Simulation summary

Ni3GeSi2 (001) in No. 11, film thickness 7.9 Å by r2SCAN meta-GGA → mean distance to the closest neighbouring atom 2.269 angstrom, vertical distance between the film's topmost and bottommost nuclei 6.577 angstrom, minimum interatomic distance 2.208 angstrom
PtNi2CuAl4 in P4mm by MACE-MPA-0 (machine-learned potential) → enthalpy of formation -0.62 eV per atom
Sc5ZrRh6 (010) in No. 65, film thickness 6.7 Å by r2SCAN meta-GGA → E_surf 1.70 J m⁻²
Sr4SnP (101) in No. 123, film thickness 17.4 Å by DFT (PBEsol) → E_surf 0.44 J m⁻²
stannite-type Ag2ZnSnS4, Gd_Ag, substituted fraction x = 1/8 by r2SCAN0 → calculated widest DOS gap near the Fermi level EF 0.882 eV, calculated E_LUMO − E_HOMO 0.000 eV
Ta2WB2 (100) in No. 127, film thickness 18.2 Å by r2SCAN+SOC → work function φ 4.29 eV
Mo3Ni2N in P4132, neutral N vacancy, 24-atom cell by vdW-DF3-opt2 → DOS near EF (about ±0.4 eV) 0.779 states/eV per atom
CrNi2Rh in P4/mmm by r2SCAN meta-GGA (remark: doubtful) → magnetic moment 0.34 μB/atom
Mo3Re2S7Te3 in No. 8, 2D form, 2 ML by r2SCAN meta-GGA → DOS near EF (about ±0.2 eV) 0.158 states/eV per atom
GaAl4P2As3 in I-4m2, (100) surface, 5.9 Å film by GAM → electron affinity 4.74 eV
Nb3S in No. 5, Ta_Nb (4-fold site), substituted fraction x = 1/24 by r2SCAN+SOC (remark: doubtful: it includes the strain energy of another functional's geometry) → substitutional energy 0.38 eV
Ca2SnO4 in No. 55, C_O (5-fold site), substituted fraction x = 1/32 by HLE17 → total spin moment ms of the cell 2.005 μB, largest local magnetic moment (spin contribution) 0.934 μB